First-principles data

r2SCAN+rVV10 gives a near-interface oxygen interstitial in a-HfO₂/ML-WS₂ (3.7 Å into the amorphous HfO2 from interface 2, bonded to 2 Hf at charge 0, bonded to 4 Hf at charge -2) (remark: one site in one model; shallow levels aren't counted; includes a wider rearrangement of the stack; the defect moves or rebonds away from this site; its depth differs with its charge) a stable charge with the Fermi level at the VBM of monolayer WS2 of 0.00 e and a stable charge with the Fermi level at the CBM of monolayer WS2 of -2 e.